First-principles data

OH-terminated α-cristobalite SiO2(101) with 4.9 single Si-OH groups per nm², band of the Si-O stretch of OH bonded to Hf and Si (mixed with the motion of the slab's own bonds; one mode per cell) at the reacting site after the step Hf-O-H* + SiCl4 → Hf-O-SiCl3* + HCl (earlier: HfCl4 binds at O-H and loses Cl as HCl, then H2O replaces the grafted group's Cl with OH, releasing HCl (three times)), slab model with a cell area of 1.6 nm² by DFT (PBEsol) (remark: the product may have lower forms) → mean length of the stretching bonds 1.683 Å
otherwise clean Si(001)-2×1, band of the Ge-H stretch of GeH bonded to three Si (one mode per cell) at the reacting site before the step Cl* + H* → HCl(g) (at the two atoms of one dimer (Si-Cl and Ge-H)), 2.4 nm² cell by r2SCAN+rVV10 → mean length of the stretching bonds 1.536 Å, Cartesian force constant between the bond's two atoms (along the bond) 15.3 eV/Å²
β-Si3N4(10-10) with 4.5 NH2 and 4.5 NH per nm², band of the N-H stretch of NH bonded to two Si (6 modes per cell), 1.3 nm² cell by r2SCAN+rVV10 → mean length of the stretching bonds 1.013 Å, Cartesian force constant between the bond's two atoms (along the bond) 41.0 eV/Å²